An O atom (bonded to 3 In; 2.69 Å from the defect) at an O vacancy holding two H (charge 0; as two H on metals; the missing O was bonded to 2 In and 1 Ga; nearest metals Ga at 1.8 Å, In at 2.3 Å, Zn at 2.8 Å, In at 2.9 Å and Zn at 3.5 Å) in amorphous InGaZnO4 quenched at 270 K/ps was studied in HSE06 on r2SCAN geometries (remark: such values missed their lab check; a learned potential made the glass; includes a lasting rearrangement of the glass), where its nuclear quadrupole coupling constant C_Q of ¹⁷O equals 5.92 MHz.